DFT results

Task: estimate the DD-r²SCAN result for a sulfur substitutional on nitrogen neighboring the nitrogen vacancy (SN–VN) in hexagonal GaN (most stable configuration of each charge state) (remark: the pair may not be bound; not checked against measurements).
Answer: lowest principal elastic dipole moment at charge +2 and E_F = E_v (positive sign: defect expands the lattice) 13.4 eV, intermediate principal value of the force dipole tensor (elastic dipole, positive for dilation of the crystal) in the +2 charge state, E_F at the valence band top 15.9 eV and highest elastic dipole principal value for the defect with charge +2, Fermi level at the top of the valence band (expansion positive) 18.9 eV

Task: estimate the DD-r²SCAN result for a germanium substitutional on aluminum neighboring a scandium substitutional on aluminum (GeAl–ScAl) in wurtzite AlN (P6_3mc) (most stable configuration of each charge state) (remark: not checked against measurements).
Answer: lowest principal elastic dipole moment at charge +1 and E_F = E_v (positive sign: defect expands the lattice) 7.7 eV, intermediate principal value of the force dipole tensor (elastic dipole, positive for dilation of the crystal) in the +1 charge state, E_F at the valence band top 9.1 eV and highest elastic dipole principal value for the defect with charge +1, Fermi level at the top of the valence band (expansion positive) 13.4 eV